First-principles data

- TaSi3C4 (space group P3m1), neutral tantalum vacancy defect, 32-site supercell, all Δμ = 0 relative to the elemental phases: DFT-LDA (remark: doubtful: it includes the strain energy of another functional's geometry) energy of formation 4.23 eV